## amorphous Zr57Ba33Ti10 oxide
r2SCAN+rVV10 results
remark: a learned potential made the glass
harmonic cV at 500 K: 0.469 J g⁻¹ K⁻¹
harmonic cV at 600 K: 0.483 J g⁻¹ K⁻¹

## a-Co₇₃Zr₅B₂₂
r2SCAN results
remark: a learned potential made the glass
density d: 8.17 g/cm³

## non-crystalline Ge₁₉Si₂₈Se₄₀S₁₃
r2SCAN+rVV10 results
remark: a learned potential made the glass
high-frequency dielectric constant ε∞: 6.71
static relative permittivity: 9.80

## amorphous Ti80Bi20 oxide
r2SCAN+rVV10 results
remark: a learned potential made the glass; this method failed its lab check; its conductivities tend to be low
κAF(300 K): 0.959 W/(m K)
thermal diffusivity at 300 K: 0.380 mm²/s

## amorphous Ge36Sb26Se38
r2SCAN+rVV10 results
remark: a learned potential made the glass; this method failed its lab check; its conductivities tend to be low
Allen-Feldman thermal conductivity at 100 K: 0.157 W/(m K)
Allen-Feldman thermal conductivity at 150 K: 0.166 W/(m K)
Allen-Feldman thermal conductivity at 200 K: 0.169 W/(m K)
Allen-Feldman thermal conductivity at 250 K: 0.171 W/(m K)
Allen-Feldman thermal conductivity at 400 K: 0.173 W/(m K)
Allen-Feldman thermal conductivity at 500 K: 0.174 W/(m K)

## amorphous As39S40Se21
r2SCAN with HSE06's shift results
remark: a learned potential made the glass
refractive index n at λ = 1550 nm: 2.549

## non-crystalline Si₃₃.₃₃O₆₆.₆₇ (at.%), interstitial F atom, average over sites
HSE06 results
remark: this method missed its lab check; a learned potential made the glass; HSE06 spreads holes too much in silica; only 3 of 6 sites gave a value
vertical charge transition level above the VBM, charge 0 to -1: 5.06 eV
unrelaxed charge transition level, energy below E_CBM, 0 → -1 in the 0 geometry: 2.45 eV

## amorphous C95H5 at 2.440 g/cm³
r2SCAN+rVV10 results
remark: a learned potential made the glass; this method failed its lab check; its conductivities tend to be low
Allen-Feldman thermal conductivity at 600 K: 2.93 W/(m K)

## non-crystalline (SiO₂)₀.₆₉(ZrO₂)₀.₁₇(BaO)₀.₁₄
r2SCAN results
remark: a learned potential made the glass
static relative permittivity: 7.914

## amorphous SiAlON (38 at.% Si, 2.9 at.% Al, 16.5 at.% O and 42.6 at.% N)
r2SCAN+rVV10 results
remark: a learned potential made the glass
density d: 2.95 g/cm³

## non-crystalline In₁₇Ge₂₂Te₆₁
r2SCAN+rVV10 results
remark: a learned potential made the glass; its conductivities tend to be high
minimum thermal conductivity κ_min at 300 K from the Cahill model: 0.27 W/(m K)
high-temperature amorphous limit of thermal conductivity (Cahill–Pohl): 0.27 W/(m K)
P-wave velocity VP: 2.44 km/s
shear sound velocity: 1.32 km/s

## non-crystalline As₁₈Se₄₃S₃₉
r2SCAN+rVV10 results
remark: a learned potential made the glass; this method failed its lab check; its conductivities tend to be low
κAF(300 K): 0.137 W/(m K)
thermal diffusivity at 300 K: 0.103 mm²/s

## amorphous Hf74Al26 oxynitride with 34% N
r2SCAN+rVV10 results
remark: a learned potential made the glass; this method failed its lab check; its conductivities tend to be low
κAF(300 K): 0.790 W/(m K)
thermal diffusivity at 300 K: 0.318 mm²/s

## non-crystalline Si₀.₈₂Al₀.₁₈O₁.₃₄₂N₀.₃₇₉
r2SCAN results
remark: a learned potential made the glass
formation energy: -2.456 eV atom⁻¹

## non-crystalline Si₀.₉₃Mg₀.₀₇O₀.₉₆₅N₀.₆₄₃
r2SCAN+rVV10 results
remark: a learned potential made the glass
harmonic cV at 100 K: 0.217 J g⁻¹ K⁻¹
harmonic cV at 150 K: 0.371 J g⁻¹ K⁻¹
harmonic cV at 200 K: 0.507 J g⁻¹ K⁻¹
harmonic cV at 250 K: 0.623 J g⁻¹ K⁻¹
harmonic cV at 300 K: 0.721 J g⁻¹ K⁻¹
harmonic cV at 400 K: 0.870 J g⁻¹ K⁻¹

## non-crystalline Ge₂₂Te₂₃Se₅₅
r2SCAN+rVV10 results
remark: a learned potential made the glass
harmonic cV at 500 K: 0.276 J g⁻¹ K⁻¹
harmonic cV at 600 K: 0.277 J g⁻¹ K⁻¹